{"formula": "diamond cubic Si", "sg": "Fd-3m", "case": "Zn on Si's site next to interstitial Na, charge 0, spin 1/2, about Cs symmetry, nucleus: Si with 3 Si at 2.33 to 2.41 Å, 1 Zn at 2.71 Å and 1 Na at 2.77 Å, with the most spin", "xc": "r²SCAN on HSE06 geometries", "remark": "probably depends on the cell's size", "Voronoi spin population of the atom [electrons]": 0.255}
{"formula": "hydroxylated α-Al2O3(0001) slab carrying 15.3 bridging OH groups per square nanometer of surface", "case": "C atom (in C4FeO4; bonded to O and Fe; C-O 1.15 Å, C-Fe 1.79 Å; one of 2 alike) of the adsorbed product of the step Fe(CO)5 → Fe(CO)4* + CO, areal coverage of 0.73 per square nanometer", "xc": "r²SCAN on r²SCAN+rVV10 geometries", "remark": "the product may have lower forms; less sure, as electrons probably drifted into a level that the hole pulls down", "Bader atomic charge q(C) in the core-hole final state, hole charge counted [e]": 0.40, "gain in QTAIM electron population of the adsorbate due to the core hole (exaggerates the charge transfer)": 0.19}
{"formula": "A-lanthanum oxide", "case": "Zr-O pair (Zr_La–O_i), charge +2, spin 1/2, about C1 symmetry, nucleus: O with 4 La at 2.36 to 2.45 Å, 3.78 Å from the atom with the most spin", "xc": "r²SCAN on HSE06 geometries", "remark": "in a test radical the isotropic part was over 25% off the all-electron value", "Fermi contact hyperfine coupling a_iso of ¹⁷O [MHz]": -5.16, "anisotropic ¹⁷O hyperfine coupling constant b (A∥ = a + 2b) [MHz]": -4.75}
{"formula": "ordered Hf0.5Zr0.5O2", "sg": "Pc, monoclinic", "case": "Al-W pair (Al_Zr–W_Hf), polar orthorhombic phase, Hf and Zr in alternate (001) planes, charge -3, spin 1, about C1 symmetry, nucleus: W with 6 O at 2.09 to 2.26 Å and 1 Zr at 2.77 Å, part of the defect and with the most spin", "xc": "r²SCAN on HSE06 geometries", "remark": "transition-metal guests' couplings missed their lab check; the orbital term is left out, and may be large; the isotropic part lacks core polarization; in a test radical the isotropic part was over 25% off the all-electron value", "b(¹⁸³W) (hyperfine tensor with A∥ = a + 2b) [MHz]": 5.58}
{"formula": "wurtzite aluminum nitride", "sg": "P63mc, hexagonal", "case": "Cr incorporated on the Al sublattice, q = +2, S = 1/2, approximate Cs symmetry", "xc": "r²SCAN on HSE06 geometries", "N↑ − N↓ summed over all Al atoms [electrons]": 0.04, "N↑ − N↓ summed over all Cr atoms [electrons]": 1.04, "N↑ − N↓ summed over all N atoms [electrons]": -0.09}
{"formula": "bare InP(110)", "case": "C atom (in C2H6In; bonded to 3 H and In; C-In 2.17 Å) of reacted InMe3 (split into C2H6In (on In and P) and CH3 (on P)), coverage 0.68 per nm²", "xc": "HSE06 ΔSCF on r²SCAN+rVV10 geometries", "remark": "its lab check passed, but had no case like this; other products may be lower", "BE(C 1s) relative to E_vac of the surface prior to adsorption (single-line experimental calibration) [eV]": 287.96}
{"formula": "additional Mn atom in porous low-k organosilicate (SiCOH) containing two CH3 groups for every three Si", "case": "q = +1 e, Fermi level in mid-gap, arithmetic mean over the global-minimum sites of the cells", "xc": "r²SCAN", "remark": "not checked against measurements; the glass is a bond-switching model", "insertion energy relative to bulk Mn [eV]": 2.30, "solution energy (atomic Mn reference) [eV]": -0.93}
{"formula": "TaBr(ad) → Ta(ad) + Br(ad) on the Si-terminated TaSi2(10-12) slab pre-dosed with 3.9 Cl per nm²", "case": "1.53 nm² of surface per periodic cell", "xc": "harmonic transition-state theory on optB88-vdW//rev-vdW-DF2", "remark": "the same calculation in rev-vdW-DF2 missed its lab check on clean surfaces' barriers; an adsorbed state may be short-lived; only an estimate, as no saddle converged", "log10 of the reverse reaction rate per site in s⁻¹ at unit coverages and 300 °C": 7.5}
{"formula": "HBr on fluorinated monoclinic ZrO2(001) with F_br at 7.5 nm⁻²", "case": "coverage 0.93 per nm², reacted: split into Br (on Zr) and H (on O), 1 Br-H bond opened", "xc": "rev-vdW-DF2//r²SCAN+rVV10", "remark": "not checked against measurements; other products may be lower", "reactive adsorption energy E_ads vs. gas-phase adsorbate (more negative = stronger binding) [eV]": -1.09}
{"formula": "bare β-Ga2O3(010)", "case": "surface O atom (bonded to Ga, and to C of the adsorbate; 0.2 Å above the adsorbate-free surface's top heavy atom) beside intact adsorbed acetylacetone (enol), coverage 0.73 per nm²", "xc": "r²SCAN on r²SCAN+rVV10 geometries", "remark": "the surface is metastable, as it has a lower form; at best metastable, as a reacted form is lower; a bond of the surface opens", "ground-state Bader charge of O [e]": -1.21, "Bader atomic charge q(O) in the core-hole final state, hole charge counted [e]": -0.73}
{"formula": "gaseous Cu(MeCp)2", "case": "name: bis(methylcyclopentadienyl)copper", "xc": "binary-encounter-Bethe (BEB) theory on Hartree-Fock orbitals with an ωB97M-V threshold", "remark": "not checked against measurements; its ionization threshold is unsure", "total cross section for ionization by electron impact at 50 eV [Å²]": 27.0, "total cross section for ionization by electron impact at 70 eV [Å²]": 28.8, "total cross section for ionization by electron impact at 100 eV [Å²]": 28.3, "total cross section for ionization by electron impact at 200 eV [Å²]": 23.0, "total cross section for ionization by electron impact at 500 eV [Å²]": 13.9, "total cross section for ionization by electron impact at 1000 eV [Å²]": 8.55}
{"formula": "rhodium silicide (RhSi)", "sg": "Pnma, orthorhombic", "case": "vacancy-mediated vanadium diffusion, replacing rhodium, paired with a rhodium vacancy, b the shortest and c the longest axis", "xc": "optB86b-vdW on r²SCAN geometries", "remark": "not checked against measurements", "solute–vacancy binding energy (positive = attractive) [eV]": 0.22}
{"formula": "reaction Ru(CH2CHCHCH2)(PhEt)* → Ru(CH2CHCHCH2)* + PhEt* on Ru(10-15) precovered with 5.9 NH per nm²", "case": "1.69 nm² cell, PhEt: ethylbenzene", "xc": "harmonic transition-state theory on rev-vdW-DF2", "remark": "this method missed its lab check on clean surfaces' barriers; the barrier may be far too high, as the path may not begin at the reactant's lowest pose; the layer rearranges into a higher form than its reference, and a lower one may exist; the search may have missed a lower arrangement of the layer; may be too fast, as any rise to the separated fragments isn't counted", "log10 of the reactive uptake coefficient at 300 °C, excluding site blocking by the layer": 0.0}
{"formula": "amorphous-phase InGaZnO4", "case": "O atom (bonded to 1 In, 2 Ga and 1 Zn; 3.19 Å from the defect) at an O vacancy with one H 2.6 Å away (charge -1; as H on metal; the missing O was bonded to 1 In, 1 Ga and 1 Zn; the metals nearest to the vacant site are In at 1.5 Å, Ga at 1.6 Å, Ga at 2.6 Å, Ga at 3.5 Å and Ga at 3.6 Å)", "xc": "r²SCAN", "remark": "such values missed their lab check; a learned potential made the glass; the structure isn't a minimum in HSE06; metals trap two of the electrons, and in HSE06 such forms are almost never as stable as charge +1", "¹⁷O C_Q [MHz]": -2.04, "EFG tensor asymmetry": 0.52}
{"formula": "amorphous In-Ga-Zn-O (In:Ga:Zn = 1:3:6)", "case": "In atom (neighbours O at 2.06, 2.12, 2.14, 2.21 and 2.28 Å; nearest metal Ga at 3.01 Å; 2.59 Å from the defect) at an O vacancy holding one H (charge 0; as H on metal; the missing O was bonded to 3 In and 1 Zn; nearest metals Zn at 2.3 Å, In at 2.3 Å, In at 2.3 Å, In at 2.6 Å and In at 3.0 Å)", "xc": "HSE06 on r²SCAN geometries", "remark": "a learned potential made the glass; it may ionize in a larger cell; this form is never the stable one in HSE06", "s-projected atomic spin population (PAW sphere) [electrons]": 0.015, "α minus β p-electron population in the atom's PAW sphere [electrons]": 0.004, "spin-up minus spin-down d occupation in the atom's PAW sphere [electrons]": 0.000}
{"formula": "single Ti adatom at an A step (with a square microfacet) of Al(111)", "xc": "transition-state theory on PBEsol with r²SCAN+rVV10's prefactor", "remark": "the same calculation in r2SCAN+rVV10 missed its lab check on barriers; the adatom is metastable, as it's lower once it enters or rearranges the surface; the prefactor is assumed, and may be tenfold off; only a scale, as the barrier is under 3 kT", "Γex per path for step descent at 25 °C [s⁻¹]": 2.9e+12, "Γex per path for step descent at 100 °C [s⁻¹]": 2.9e+12, "Γex per path for step descent at 250 °C [s⁻¹]": 3e+12, "Γex per path for step descent at 400 °C [s⁻¹]": 3e+12}
{"formula": "reaction of H3O⁺(aq) with the TiO2 model cluster Ti(OH)3-OTi(OH)3 that hydrolyzes the Ti–O bond", "case": "4 additional explicit water molecules, 1 M etchant, hydrolysis", "xc": "ωB97M-V/SMD//B3LYP-D4", "remark": "this method missed its lab check; includes the metal's uptake of water; the metal may hold too few waters; forms with a further bridge, which can be much lower, were left out", "G_rel of the reactant complex (RC) at 25 °C, with the infinitely separated reactants set to zero [kJ mol⁻¹]": -33.5, "G(TS) − ΣG(isolated reactants) for Ti–O bond cleavage at 25 °C [kJ mol⁻¹]": 17.6, "relative free energy of the product complex (PC) at 25 °C, with the sum of the isolated reactants set to zero [kJ mol⁻¹]": -3.0}
{"formula": "monoclinic HfO2(001) slab confined between the (001) faces of two Ti3AlC electrodes", "case": "added C atom (bonded to 1 Al at 2.01 Å, 2 Hf at 2.11 to 2.20 Å and 2 Ti at 2.19 to 2.59 Å; 1.5 Å outside the electrode's outer plane) at C on O's site (1.5 Å outside the electrode's outer plane) in a stack", "xc": "r²SCAN ΔSCF", "remark": "atoms' shifts narrowly missed their lab check; one small model of the interface; atoms move off their sites; the stack's own moments are left out", "C 1s CEBE (zero at EF, scale calibrated to one measured line) [eV]": 282.24, "C 1s CLS vs. the average BE in the defect-free electrode interior [eV]": 0.25}
{"formula": "the reaction CH3C(O)CHC(CH2)O* → CH3CCHC(CH2)O* + O* on Al/Cu-terminated θ-CuAl2(101)", "xc": "rev-vdW-DF2", "remark": "not checked against measurements", "reaction energy relative to isolated adsorbed species, without coadsorbate interactions [eV]": -0.91}
{"formula": "breaking of the Si-O bond in a cluster model of SiO2, Si(OSiH3)(OH)2-OSiH3, on reaction with F⁻ in the aqueous phase", "case": "1 extra explicit H2O, etchant concentration 1 mol/L, stepwise via adduct", "xc": "ωB97M-V/SMD//B3LYP-D4", "remark": "this method missed its lab check; with so few waters the barrier may be far off", "activation free energy at 25 °C (largest rise from the reactants or any earlier minimum) [kJ mol⁻¹]": 45.7, "base-10 logarithm of the per-bond Eyring rate in s⁻¹ at 25 °C and an etchant concentration of 1 mol L⁻¹": 4.8, "dilute-limit log k at 25 °C (k = second-order Eyring rate constant per bond in M⁻¹ s⁻¹)": 7.7}
{"formula": "diamond-cubic germanium", "sg": "Fd-3m, cubic", "case": "S-Sn pair (S_Ge–Sn_Ge), ground-state structure at each charge state q", "xc": "r²SCAN", "relaxation volume in charge state 0 [Å3]": 13.4, "minimum dE_f/dε over defect orientations for biaxial tensile strain in the (001) plane, charge state 0 [meV/%]": -92, "upper bound over defect orientations of the formation energy change per unit tensile biaxial strain in the (001) plane, defect charge 0 [meV/%]": -51, "strain derivative of the defect formation energy for uniaxial stress along [110] (tensile strain positive), charge state 0, minimum over defect orientations [meV/%]": -93, "highest slope of formation energy vs. tensile strain among defect orientations, uniaxial stress along [110], charge 0 [meV/%]": 3}
{"formula": "Al3Ni2", "sg": "P-3m1, trigonal", "case": "chlorine trapped by the nickel vacancy", "xc": "PBEsol on rescaled r²SCAN geometries", "remark": "not checked against measurements; the lowest interstitial has a host atom off its site, which may take a high barrier to reach; in the undisturbed crystal it would dissolve less, bind to vacancies much more strongly and perhaps move faster", "log10 of the vacancy-to-host-atom ratio at which half of the chlorine is trapped at 100 °C": -17.5, "log10 of the vacancy-to-host-atom ratio at which half of the chlorine is trapped at 400 °C": -9.6, "log10 of the vacancy-to-host-atom ratio at which half of the chlorine is trapped at 800 °C": -5.9}
{"formula": "excess carbon atom in a-W64B20N16", "case": "single cell, highest saddle of the easiest percolating path, local environment W(1.95), W(1.97), W(2.04), W(2.48) Å, no ZPE", "xc": "RPBE on rescaled r²SCAN geometries", "remark": "not checked against measurements; a site's energy may be too low, if the glass itself settled; a most stable site has a host atom moved to another place, and a lower one may have been missed; for H in metallic glasses such barriers are mostly above the measured ones; a learned potential made the glass", "activation energy for diffusion [eV]": 2.70}
{"formula": "calcium monosilicide (CaSi)", "sg": "Cmcm, orthorhombic", "case": "random distribution of Si on the Ca sublattice, 6.2 defects per 100 lattice sites, i.e. 12% of the Ca sublattice, static lattice, directionally averaged", "xc": "LDA + Kubo-Greenwood on PBEsol geometries", "remark": "the true value may be far higher, owing to localization; the host has few or slow carriers, so it may be off severalfold; many defects may have changed form on relaxing", "ρ0 [micro-ohm cm]": 266, "concentration-normalised residual resistivity of the defects [μΩ cm per % of sites]": 43}